Computed values

Task: estimate the HSE06 hybrid DFT result for the (001) Sc3WO7 surface (#20) (top layer a half layer of Sc2O3, then 2 O, from the bulk band edges).
Answer: ionisation energy 4.47 eV